{"compound": "Cu2InPSe4", "space_group": "I-42m, tetragonal", "method": "DFT (r2SCAN)", "lowest optical phonon frequency at Γ (imaginary shown as negative) [cm⁻¹]": 37.42}
{"compound": "Bi4Sr4Rb3K", "space_group": "I4mm, tetragonal", "system": "(001) plane strained biaxially by +1.2%", "method": "hybrid DFT (HSE06)", "lowest optical phonon frequency at Γ (imaginary shown as negative) [cm⁻¹]": 18.95}
{"compound": "KAlSe2", "space_group": "R-3m", "method": "DFT-PBEsol", "lowest optical phonon frequency at Γ (imaginary shown as negative) [cm⁻¹]": 100.0, "average high-frequency dielectric constant": 6.094, "mean phonon thermal conductivity κph at a temperature of 300 K [W/(m·K)]": 3.366, "κL (⊥ c, 300 K) [W/(m·K)]": 3.719, "c-axis lattice thermal conductivity at 300 K [W/(m·K)]": 2.660, "isotropic average of the lattice thermal conductivity tensor at 300 K in the absence of isotopic disorder [W/(m·K)]": 3.422}
{"compound": "AlGa2AsSb2", "space_group": "I-4m2, tetragonal", "system": "ε_[110] = -2%, uniaxial", "method": "DFT-PBEsol", "lowest optical phonon frequency at Γ (imaginary shown as negative) [cm⁻¹]": 55.30}
{"compound": "Nb2MoTaTi2C6", "space_group": "C2, monoclinic", "system": "(001) plane strained biaxially by -1%", "method": "DFT (r2SCAN)", "lowest optical phonon frequency at Γ (imaginary shown as negative) [cm⁻¹]": 84.01}
{"compound": "Al4YSr", "space_group": "I-4m2, tetragonal", "method": "SevenNet-0 (machine-learned potential)", "lowest optical phonon frequency at Γ (imaginary shown as negative) [cm⁻¹]": 77.81}
{"compound": "NiAs-type SnIr", "space_group": "P6_3/mmc, hexagonal", "method": "DFT (r2SCAN)", "lowest optical phonon frequency at Γ (imaginary shown as negative) [cm⁻¹]": 102.7}
{"compound": "Mg3PbSe2Te2", "space_group": "Amm2, orthorhombic", "method": "DFT (r2SCAN)", "lowest optical phonon frequency at Γ (imaginary shown as negative) [cm⁻¹]": 28.49, "average high-frequency dielectric constant": 6.160, "directionally averaged long-wavelength refractive index": 2.482}
{"compound": "NiFeRh4La2B2", "space_group": "I4/mmm, tetragonal", "method": "DFT-PBEsol", "lowest optical phonon frequency at Γ (imaginary shown as negative) [cm⁻¹]": 56.41}
{"compound": "Zn3CdSe4", "space_group": "P-4m2, tetragonal", "system": "(110) plane strained biaxially by +0.75%", "method": "hybrid DFT (HSE06)", "lowest optical phonon frequency at Γ (imaginary shown as negative) [cm⁻¹]": 47.30}
{"compound": "Mg2Cd4S5Se", "space_group": "Pmm2", "method": "DFT-PBEsol", "lowest optical phonon frequency at Γ (imaginary shown as negative) [cm⁻¹]": 44.91}
{"compound": "N2S3O2", "space_group": "C2/c", "system": "at 2 GPa", "method": "PET-OMat-S+D3(BJ) (machine-learned potential)", "lowest optical phonon frequency at Γ (imaginary shown as negative) [cm⁻¹]": 50.59}
{"compound": "La4C3", "space_group": "I-43d, cubic", "method": "SevenNet-l3i5 (machine-learned potential)", "lowest optical phonon frequency at Γ (imaginary shown as negative) [cm⁻¹]": 40.65}
{"compound": "HP1-SiS2", "space_group": "P21/c", "system": "at 2 GPa", "method": "r2SCAN+D3(BJ)", "lowest optical phonon frequency at Γ (imaginary shown as negative) [cm⁻¹]": 93.66}
{"compound": "NaICl2", "space_group": "C2/c, monoclinic", "system": "(001) plane strained biaxially by +2%", "method": "DFT (r2SCAN)", "lowest optical phonon frequency at Γ (imaginary shown as negative) [cm⁻¹]": 29.06}
{"compound": "chalcopyrite MgSiAs2", "space_group": "I-42d", "system": "+1.5% biaxial strain in the (001) plane", "method": "hybrid DFT (HSE06)", "lowest optical phonon frequency at Γ (imaginary shown as negative) [cm⁻¹]": 86.14}
{"compound": "K2SrCdBiSb", "space_group": "I212121", "system": "on the lattice of K2CaCdBiSb", "method": "DFT-PBEsol", "lowest optical phonon frequency at Γ (imaginary shown as negative) [cm⁻¹]": 44.17}
{"compound": "In4Se5S", "space_group": "Cm, monoclinic", "method": "PET-OMat-S+D3(BJ) (machine-learned potential)", "lowest optical phonon frequency at Γ (imaginary shown as negative) [cm⁻¹]": 11.77}
{"compound": "Be3Zn2SeTe4", "space_group": "R3m", "method": "DFT-PBEsol", "lowest optical phonon frequency at Γ (imaginary shown as negative) [cm⁻¹]": 37.19}
{"compound": "PtRu3", "space_group": "Pm-3m, cubic", "method": "DFT-PBEsol", "lowest optical phonon frequency at Γ (imaginary shown as negative) [cm⁻¹]": 134.7}
{"compound": "Ga2InP3", "space_group": "I-4m2, tetragonal", "system": "under 2 GPa pressure", "method": "GAM", "lowest optical phonon frequency at Γ (imaginary shown as negative) [cm⁻¹]": 79.50}
{"compound": "LaGeN2F", "space_group": "Cmcm", "system": "-2.4% uniaxial strain along [100]", "method": "DFT (r2SCAN)", "lowest optical phonon frequency at Γ (imaginary shown as negative) [cm⁻¹]": 57.29}
{"compound": "lead metastannate (PbSnO3)", "space_group": "Cmcm, orthorhombic", "method": "DFT (r2SCAN)", "lowest optical phonon frequency at Γ (imaginary shown as negative) [cm⁻¹]": 49.07}
{"compound": "Al2NiRh", "space_group": "Fm-3m, cubic", "method": "PET-OMAD-S (machine-learned potential)", "lowest optical phonon frequency at Γ (imaginary shown as negative) [cm⁻¹]": 173.2}
{"compound": "MgRaPH", "space_group": "P3m1, trigonal", "method": "DFT (r2SCAN)", "lowest optical phonon frequency at Γ (imaginary shown as negative) [cm⁻¹]": 120.2}
{"compound": "Zr2As", "space_group": "I4/mmm, tetragonal", "method": "hybrid DFT (HSE06)", "lowest optical phonon frequency at Γ (imaginary shown as negative) [cm⁻¹]": 93.80}
{"compound": "CoIrMoW", "space_group": "Pmmm, orthorhombic", "system": "(001) plane strained biaxially by -1.2%", "method": "DFT-PBEsol", "lowest optical phonon frequency at Γ (imaginary shown as negative) [cm⁻¹]": 127.5}
{"compound": "NiAu2CuSn2", "space_group": "Immm", "method": "PET-OMat-S (machine-learned potential)", "lowest optical phonon frequency at Γ (imaginary shown as negative) [cm⁻¹]": 47.52}
{"compound": "molybdenum dioxide (MoO2)", "space_group": "P4_2/mnm, tetragonal", "system": "keeping the VO2 lattice", "method": "DFT (r2SCAN)", "lowest optical phonon frequency at Γ (imaginary shown as negative) [cm⁻¹]": -365.0}
{"compound": "Ag3Pt", "space_group": "Pm-3m, cubic", "method": "hybrid DFT (HSE06)", "lowest optical phonon frequency at Γ (imaginary shown as negative) [cm⁻¹]": 110.9}
{"compound": "PdSrH6", "space_group": "R-3m, rhombohedral", "system": "keeping the SrNiH6 lattice", "method": "DFT-PBEsol", "lowest optical phonon frequency at Γ (imaginary shown as negative) [cm⁻¹]": 113.7, "average high-frequency dielectric constant": 6.992, "directionally averaged long-wavelength refractive index": 2.644, "ne − no": 0.067}
{"compound": "Bi2Te3-type indium(III) telluride", "method": "r2SCAN+D3(BJ)", "lowest optical phonon frequency at Γ (imaginary shown as negative) [cm⁻¹]": -40.86}